DFT results

With Boltzmann equation in r²SCAN, we obtain for pyrophanite (MnTiO3) [R-3] a fraction of the phonon thermal conductivity carried by interband tunneling at 300 K (r2SCAN BTE) of 6.28 % and a r2SCAN average phonon linewidth-to-frequency ratio at 300 K of 2.5 %. With Boltzmann equation in r²SCAN, we obtain for BeCd$_3$Te$_4$ [P$\bar{4}$3m] a fraction of the phonon thermal conductivity carried by interband tunneling at 300 K (r2SCAN BTE) of 1.99 %, a max/min LTC anisotropy at 300 K (DFT-r2SCAN + BTE) of 1.00, a lattice thermal conductivity along the least conductive direction at 300 K (BTE, r2SCAN) of 4.69 W/(m K), a mean relative spectral width of the phonon modes at 300 K from Boltzmann transport theory at the r²SCAN level of 1.18 % and an orientationally averaged κ$_{lat}$ at 300 K from r2SCAN of 4.69 W/(m K).